Simulation summary

- Sc2ZrIr2 (P-3m1): r²SCAN colour CIELAB (L*) 78, colour CIELAB (a*) -2, colour CIELAB (b*) 3, colour CIELAB (C*) 4